Computed values

| Crystal | Symmetry | System | Theory | Remark | E_surf [J/m²] |
|---|---|---|---|---|---|
| TiFe2In | P4/mmm | (110) surface plane, 6.4 Å thin film | GGA-PBEsol | doubtful | 1.81 |
| In2GaP2As | P-3m1 | (10-10) surface plane, 9.9 Å thin film | GGA-PBEsol | - | 0.39 |
| MoP2 | Cmc21 | (100) surface plane, 4.7 Å thin film | r2SCAN+rVV10 | - | 2.62 |
| Y5Sn3 | I4/mcm | (101) surface plane, 5.4 Å thin film | HSE06 | doubtful: it includes the strain energy of another functional's geometry | 0.97 |